Task: estimate the HSE06 ΔSCF on r²SCAN+rVV10 geometries result for a surface Zn atom (bonded to 3 O, and to N of the adsorbate; 1.6 Å below the adsorbate-free surface's top heavy atom) beside intact adsorbed pyridine on bare amorphous InGaZnO4 (coverage 0.86 per nm²) (remark: its lab check passed, but had no case like this; one small patch, and a learned potential made the glass; its calibration, in a metal, may not carry over).
Answer: Zn 2p3/2 BE (vs. E_vac of the adsorbate-free surface, one-point calibration to experiment) 1027.47 eV

Task: estimate the PBEsol ΔSCF on r²SCAN+rVV10 geometries result for a surface Zn atom (bonded to 4 O; 2.6 Å below the surface's top heavy atom; one of 8 alike) of hydroxylated wurtzite ZnO(10-10), with 3.0 terminal OH, 3.0 bridging OH and 3.0 H2O per nm² (remark: its calibration, in a metal, may not carry over).
Answer: Zn 2p3/2 binding energy (referenced to the vacuum level, calibrated to one measured line) 1025.79 eV